Simulation summary

PuK₂As₂O₆ [C2/m]
functional: r²SCAN shifted to the HSE06 gap
n(589 nm) at 4° from c: 1.73
nb(589 nm): 1.90
589 nm index of refraction with vibration direction approximately normal to (100): 1.91

Rb₄HCl₂F [P2/m]
functional: r²SCAN+rVV10
closest Rb–F contact distance: 2.89 Å
closest Rb–H contact distance: 2.97 Å
closest Rb–Cl contact distance: 3.19 Å

Co₂ThGeC [Cmcm]
functional: r2SCAN meta-GGA
magnetization M: 0.0 μB/atom

AlCrB [Cmcm]
functional: r2SCAN meta-GGA
imaginary dielectric function ε2 (interband only) at 3 eV: 19
imaginary dielectric function ε2 (interband only) at 5 eV: 14

AlGa₂Nb [I4/mmm]
functional: r2SCAN meta-GGA
Nb 4d contribution to N(EF) in states per eV per Nb atom: 0.46
Ga 4s contribution to N(EF) in states per eV per Ga atom: 0.002
Ga 4p contribution to N(EF) in states per eV per Ga atom: 0.037
Al 3p contribution to N(EF) in states per eV per Al atom: 0.011

RuFeMgP₂ [I4̄m2]
functional: r2SCAN meta-GGA
calculated E_gap: 0.0 eV

WPt6Cu5 [Cmmm]
functional: r2SCAN meta-GGA
heat of formation: -0.2 eV per atom

Ni₂Ca₃Si₄O₁₄ [C2/c]
functional: r²SCAN+U
Pugh's ductility index (B/G): 2.28
longitudinal acoustic velocity: 6.82 km s⁻¹
shear-wave speed cs: 3.59 km s⁻¹
Debye sound velocity vD: 4.01 km s⁻¹
Debye temperature (ΘD): 531 K
κph,min: 1.5 W m-1 K-1

VNaRb₂I₆ [C2/m]
functional: r²SCAN+U+rVV10
effective mass of electrons along the crystallographic b axis: 1.4 mₑ
conduction-band effective mass at 5° from the c axis: 26 mₑ

GaPd₃Ba₄ [Pmm2]
functional: r2SCAN meta-GGA
reflectance dip wavelength: 430 nm
R at the reflectance dip: 40 %

Gd(CO3)F [P-62m]
functional: r2SCAN meta-GGA
saturation magnetization: 1.21 T

PaCs₂TeI₅ [I4mm]
functional: r²SCAN shifted to the HSE06 gap+SOC
calculated absorption onset energy minus bandgap: 0.23 eV
energy at which direct absorption first reaches 10 per micrometre: 2.99 eV
direct-transition absorption coefficient α(589 nm): 2.2 per μm
theoretical maximum power conversion efficiency of a 0.5 μm thick solar cell from direct absorption: 20.8 %

Mg₃CaGe₂ [C2/m]
functional: r2SCAN meta-GGA
number of 4s electrons per germanium atom in filled states: 1.7
band center ε_4s − EF of occupied Ge states: -8.67 eV
number of 4p electrons per germanium atom in filled states: 4.2
band center ε_4p − EF of occupied Ge states: -2.62 eV

SnY₈Sb₅ [I4̄]
functional: r²SCAN+rVV10
saturation magnetization: 0.14 T
spin polarization ratio at the Fermi level: 51 %

Tl₂Te₃O₇ [P1̄]
functional: r2SCAN meta-GGA
average atomic basin volume of thallium from Bader analysis: 29.4 Å3
average atomic basin volume of tellurium from Bader analysis: 19.0 Å3
average atomic basin volume of oxygen from Bader analysis: 15.1 Å3

RbHo2Cu3S5 [Cmcm]
functional: r2SCAN meta-GGA
Vzz at the Rb nucleus: 4.30 ×10²¹ V/m²
quadrupole asymmetry parameter for rubidium: 0.55
unsigned quadrupole coupling constant (QCC) of Rb: 13.9 MHz
highest nuclear quadrupole resonance frequency of rubidium: 7.27 MHz

MnNbY₂Si₂ [P4̄m2]
functional: r2SCAN meta-GGA
G: 56.1 GPa
elastic modulus (E): 141 GPa
Poisson ratio: 0.25
mass density: 5.27 g/cm³
inverse volume compressibility: 94.4 GPa
elastic anisotropy index Aᵁ: 0.51

Ca₅Sr₄Ba [P4/mmm]
functional: r2SCAN meta-GGA
mean Bader effective charge QB of Ba: 0.62 e
mean Bader effective charge QB of Sr: 0.86 e
mean Bader effective charge QB of Ca: -0.81 e

Ag₁₇Cu₃ [P1]
functional: r2SCAN meta-GGA
average atomic basin volume of copper from Bader analysis: 13.4 Å3
average atomic basin volume of silver from Bader analysis: 17.0 Å3

Ga₄IrRh₂La [R3̄m]
functional: r2SCAN meta-GGA
imaginary dielectric function ε2 (interband only) at 3 eV: 11
imaginary dielectric function ε2 (interband only) at 5 eV: 7.5

UPa₃Na₃N₈ [R3̄m]
functional: r2SCAN meta-GGA
mean Bader effective charge QB of Na: 0.85 e
mean Bader effective charge QB of Pa: 2.54 e
mean Bader effective charge QB of U: 2.45 e
mean Bader effective charge QB of N: -1.58 e

TiU₂Rb₃Te₆ [C2/m]
functional: r²SCAN+rVV10
μ_U: 2.61 μ_B
μ_Ti: 1.40 μ_B

GaZr₄C₂S [P6̄m2]
functional: r2SCAN meta-GGA
imaginary dielectric function ε2 (interband only) at 3 eV: 12
imaginary dielectric function ε2 (interband only) at 5 eV: 9.0

MgCaGe [Pnma]
functional: r2SCAN meta-GGA
calculated E_gap: 0.2 eV